First-principles data

interstitial Cu atom in normal-density a-SiO2 generated by bond switching, charge +1, mean over cells by r2SCAN (remark: not checked against measurements; the glass is a bond-switching model) → activation barrier for moving 10 Å from the ground-state site 0.74 eV
free-standing ZrO2 slab (parent phase: non-polar orthorhombic Pbcn, orientation: (010), cation layers: 5), indexed on a 5.0 × 5.6 × 5.2 Å cell, bare by r2SCAN+rVV10 (remark: not checked against measurements) → polymorph energy of the bulk from which the slab was cut, measured from the monoclinic (P21/c) bulk 142.5 meV per cation
β-Si3N4 (0001) surface with NH2 and NH densities of 6.0 and 6.0 nm⁻², respectively, reaction N-MoCl4* + NH3 → N-MoCl3(NH2)* + HCl (co-reactant's ligand exchange; following N-H* + MoCl5 → N-MoCl4* + HCl; the grafted Mo is bonded to one N of the surface; one surface proton has also moved), 1.50 nm² cell by ωB97M-V//r2SCAN+rVV10 (remark: not checked against measurements) → adsorption energy before reaction (negative if bound) -0.91 eV
BaTiO3 crystallized in a perovskite lattice, (001) film at +3% biaxial strain, space group Amm2 by r2SCAN+rVV10 (remark: not checked against measurements) → ECN of Ti 4.5, maximum displacement d_max of Ti from its ideal site 0.26 Å, maximum displacement d_max of O from its ideal site 0.07 Å
uncovered (0001) face of ruthenium, P atom (bonded to 3 Ru of the surface) of reacted PH3 (split into P (on Ru) and 3 × H (on Ru)), coverage 0.99 per nm² by RPBE ΔSCF on r2SCAN+rVV10 geometries (remark: its lab check passed, but had no case like this; other products may be lower) → binding energy Eb of the phosphorus 2p3/2 level with respect to the Fermi energy after calibration to one experimental line 128.28 eV
rearranged bare monoclinic HfO2(001) after adsorption of 5.7 HF/nm², removal of one surface atom as HfF4(g), 1.05 nm² cell by rev-vdW-DF2//r2SCAN+rVV10 (remark: not checked against measurements; a rebuilt layer, which a real surface needn't reach; an upper bound) → ΔE_rem (minimum over sites found, any ligands supplied by the surface) 4.86 eV
amorphous SiO2 with a surface OH density of 4.1 nm⁻², band of the scissor of CH2 bonded to C and N (mixed with the antisymmetric deformation of CH3 bonded to C; 2 modes per cell) at the reacting site after the step O-H* + O-Hf(NEtMe)3* → (O)2Hf(NEtMe)2* + HNEtMe (earlier: Hf(NEtMe)4 binds at O-H and loses NEtMe as HNEtMe), 1.5 nm² cell by r2SCAN+rVV10 (remark: such values missed their lab check in r2SCAN+rVV10; one small patch, and a learned potential made the glass; the product may have lower forms) → intensity-weighted band center in the harmonic approximation 1469 cm-1, harmonic frequency with H replaced by D 1060 cm-1
NiBe [Pm-3m] by RPBE (remark: the lattice has imaginary phonons at 295 K in one or more functionals) → length of lattice vector a 2.6335 Å; vs experimental value: a = 2.62 Å (CsCl type, 50.2 at.% Be)
Sc-substituted anatase TiO2 with 4 Sc on the Ti sublattice and 2 vacancies on the O sublattice per 8 f.u., lowest arrangement found, stress-free, space group C2/m by PBEsol (remark: not checked against measurements; the anatase cell is partly reconstructed) → calculated band-gap energy 3.71 eV
a-TiO2 (4.1 OH/nm²), reaction O-H* + HfCp(NMe2)3 → O-Hf(C5H5)(NMe2)2* + HNMe2 (HfCp(NMe2)3 = (cyclopentadienyl)tris(dimethylamido)hafnium), 1.46 nm² cell, gas at 10 Pa by transition-state theory on r2SCAN+rVV10 (remark: this method missed its lab check on sticking probabilities; an upper limit; no saddle was found; one patch of a glass that a learned potential made) → log10 of the probability of reaction per gas-surface collision at 250 °C 0.0
adlayer of CO on the Al termination of Al3Ti(110), 1.4 nm² cell by rev-vdW-DF2 (remark: the surface itself rearranges; at best metastable in rev-vdW-DF2) → work function of the adsorbate-covered surface at 10.7 per nm² 5.03 eV, work function of the adsorbate-covered surface at 12.9 per nm² 4.82 eV, Δq_Bader per adsorbate (mean, negative for electron gain) at 12.9 nm⁻² -1.07 e
monoclinic Al7InN8 [Cm], interstitial As atom, an ordered alloy by HSE06 (remark: a lower state may be missing; the guest may have taken a host atom's site; an unsure finite-size correction; the host's gap may be too narrow; this method missed its lab check) → ε(+3/+5) − Ev 1.36 eV, Ec − ε(+3/+5) 3.19 eV
γ-TiAl(110) (Al termination) with a NO adlayer, 1.37 nm² cell by rev-vdW-DF2 (remark: not checked against measurements; at best metastable in rev-vdW-DF2; a structure isn't fully relaxed) → ΔE_ads per adsorbate (mean, 11.0 nm^-2, negative = exothermic) -2.75 eV
amorphous InGaZnO4 with a low mass density of 4.75 g cm⁻³, O atom (of a hydroxyl; neighbours Ga at 1.87 Å (which has 4 O), In at 2.19 Å (6 O), In at 2.60 Å (5 O); H at 0.993 Å; 0.99 Å from the defect) at interstitial H (charge +1; as a hydroxyl; nearest metals Ga at 2.3 Å, Ga at 2.6 Å, In at 2.7 Å, Ga at 2.9 Å and Ga at 3.1 Å) by r2SCAN (remark: such values missed their lab check; a learned potential made the glass; includes a lasting rearrangement of the glass) → oxygen-17 quadrupolar coupling C_Q -4.91 MHz, EFG tensor asymmetry 0.79
oxygen vacancy near the a-Al2O3/a-In3GaZn2O8 interface, 3.2 Å into the amorphous Al2O3 from interface 2, at a site bonded to 3 Al by HSE06 (remark: one site in one model) → total spin moment in charge state 0 0.00 μ_B, minimum Al–Al distance across the vacancy (q = 0) 2.52 Å
the reaction Mo(CH2CHCH2)Cp(CO)2* → Mo(CH2CHCH2)Cp(CO)* + CO* on Mo(321) by RPBE//rev-vdW-DF2 (remark: this method puts whole depositions too far uphill) → reaction energy for separately adsorbed reactants and products -1.03 eV
gaseous Zn(OH)(hfac)⁻, doublet, anion of: (hexafluoroacetylacetonato)(hydroxo)zinc by ωB97X-D3(BJ) → zero-point vibrational energy 2.116 eV
the reaction AlCl3* → AlCl2* + Cl* on Al/Ni-terminated NiAl(110) precovered with 12.8 Al per nm², 0.94 nm² cell by rev-vdW-DF2 (remark: this method missed its lab check on clean surfaces' barriers; the barrier may be too high, as the path starts above the reactants' lowest state; the surface itself rearranges) → barrier height from the adsorbed reactant to the transition state 0.51 eV, apparent activation energy relative to the gas-phase reactant -1.14 eV, ΔETS relative to the clean surface (gas-phase reference for both) 0.20 eV
gas-phase conversion of CuCl to Cu(HCOO) via protonolysis by HCOOH with release of HCl by collision-limit rate theory on PW6B95-D3(BJ)//ωB97X-D3(BJ) (remark: the same calculation in ωB97M-V missed its lab check on rates; no saddle was found, and the real rate may be far lower; the pair may be trapped as a complex) → log10 k∞ at 100 °C (upper limit, k∞ in cm³ molecule⁻¹ s⁻¹) -15.8, log10 k∞ at 200 °C (upper limit, k∞ in cm³ molecule⁻¹ s⁻¹) -14.5, log10 k∞ at 300 °C (upper limit, k∞ in cm³ molecule⁻¹ s⁻¹) -13.7, log10 k∞ at 400 °C (upper limit, k∞ in cm³ molecule⁻¹ s⁻¹) -13.0
ZnO, Ag-on-Zn substitution, charge 0, spin 1/2, about C3v symmetry, nucleus: O with 4 Zn at 1.97 Å, 4.96 Å from the atom with the most spin, mean of 3 alike by r2SCAN on HSE06 geometries (remark: in a test radical the isotropic part was over 25% off the all-electron value) → ¹⁷O A_iso -3.24 MHz, anisotropic ¹⁷O hyperfine coupling constant b (A∥ = a + 2b) -2.51 MHz
gas-phase dissociation InMe(SiH3) → In(SiH3) + CH3 by CCSD(T)//ωB97X-D3(BJ) (remark: not checked against measurements) → 0 K bond dissociation energy 1.19 eV
amorphous In-Ga-Zn-O (In:Ga:Zn = 5:1:3), O atom (bonded to 3 In; 3.18 Å from the defect) at an O vacancy holding two H (charge +2; as one H on metal and a hydroxyl; the missing O was bonded to 3 In and 1 Zn; nearest metals In at 2.0 Å, In at 2.5 Å, In at 2.6 Å, Zn at 2.6 Å and In at 3.6 Å) by r2SCAN (remark: such values missed their lab check; a learned potential made the glass) → oxygen-17 quadrupolar coupling C_Q 6.18 MHz, EFG tensor asymmetry 0.40
the gas-phase dissociative ionization e⁻ + Li(allyl) → Li⁺ + allyl + 2 e⁻ by PBE0-D3(BJ)//ωB97X-D3(BJ) (remark: not checked against measurements) → thermochemical onset at 0 K 7.58 eV
reaction Al(hfac)I2* → AlI2* + hfac* on Al-terminated θ-CuAl2(001), hfac: hexafluoroacetylacetonate by r2SCAN+rVV10//rev-vdW-DF2 (remark: this method puts whole depositions too far uphill; an adsorbate has partly split; the surface itself rearranges) → reaction energy for separately adsorbed reactants and products 0.00 eV
H/Si(110), reaction Si3H8(g) + H* → Si2H5* + SiH4(g) (exchange with a surface group; the molecule's Si atom gives one of its own H atoms to the leaving group, and takes the surface's) at a surface Si atom, 1.25 nm² cell by rev-vdW-DF2//r2SCAN+rVV10 (remark: not checked against measurements) → adsorption energy before reaction (negative if bound) -0.35 eV, energy of the separated products relative to the separated reactants -0.25 eV, reaction energy excluding product desorption (separated reactants to adsorbed products) -0.41 eV, desorption energy of the gas-phase product 0.17 eV
IrAl(110)/Pca2_1-ZrO2(001)/IrAl(110) heterostructure under short-circuit boundary conditions, 8 cation planes thick, CsCl-type IrAl strained to fit the film, abrupt single-domain model, polarization counted from cubic fluorite by LDA on r2SCAN+rVV10 geometries (remark: the same calculation in r2SCAN+rVV10 missed its lab check; sensitive to the k-mesh; includes any change in the interface's bonding) → n-type SBH difference between polarization states (away from minus toward the electrode) -0.11 eV
polar orthorhombic (Pca21) ZrO2 with La on 6.25% of the cation sites and compensating vacancies on 1.56% of the O sites, with the dopants filling adjacent cation planes in turn, normal to the polar phase's c axis, stress-free, Zr30La2O63 cell, single domain, axis 1 the long one and 3 along the polarization as counted from fluorite by r2SCAN (remark: not checked against measurements) → piezoelectric modulus e33 -1.62 C/m², piezoelectric modulus e31 -1.83 C/m², piezoelectric modulus e32 -2.24 C/m², piezoelectric modulus e15 -0.26 C/m², piezoelectric modulus e24 0.74 C/m²
monoclinic Al7GaN8 [Cm], interstitial P atom, an ordered alloy by r2SCAN (remark: this charge state isn't settled) → nearest-neighbour distance dNN of P (neighbour: N), charge +5 1.65 Å, nearest-neighbour distance dNN of P (neighbour: N), charge +3 1.72 Å, nearest-neighbour distance dNN of P (neighbour: N), charge 0 1.62 Å, nearest-neighbour distance dNN of P (neighbour: N), charge -1 1.70 Å
cubic RuSi [Pm-3m], unsupported (100) film with a thickness of 1.02 nm, made, 7 atomic layers, both faces Si-terminated by r2SCAN (remark: magnetic here, unlike the bulk, perhaps spuriously; functionals differ widely on its moments) → largest atomic moment, m_max 0.14 μ_B, algebraically smallest magnetic moment on any atom (largest moment defined as positive) 0.00 μ_B, net total of the atom-resolved magnetic moments (7-atom cell) 0.60 μ_B
amorphous In-Ga-Zn-O (In:Ga:Zn = 1:1:4), O atom (bonded to 2 In and 2 Zn; 3.61 Å from the defect) at interstitial H (charge -1; as a hydroxyl; nearest metals Ga at 2.5 Å, Zn at 2.6 Å, Zn at 2.6 Å, In at 2.6 Å and Zn at 2.7 Å) by HSE06 on r2SCAN geometries (remark: such values missed their lab check; a learned potential made the glass; it may ionize in a larger cell; metals trap two of the electrons, and in HSE06 such forms are almost never as stable as charge +1) → oxygen-17 quadrupolar coupling C_Q 1.96 MHz
Li adatom on free-standing single-layer 1H-MoS2 under 2% biaxial tensile strain, with one S vacancy in the top face and one in the bottom face as close as possible, where it lands, in a periodic sheet of 79 atoms by r2SCAN+rVV10 → highest occupied eigenvalue aligned to the electrostatic vacuum potential on the atom's side -5.15 eV, LUMO energy relative to the vacuum level on the atom's side -4.52 eV
a regular O atom near the interface of amorphous Al2O3 on amorphous InGaZn4O7, 2.2 Å into the amorphous InGaZn4O7 from interface 1, total charge +1, reaction: O-H → H on another O, sought towards the channel's middle by r2SCAN (remark: one path at one site in one model; not checked against measurements) → Ea,fwd 0.10 eV, energy of the transition state relative to the final state 0.82 eV, reaction energy ΔEr (EFS − EIS) -0.72 eV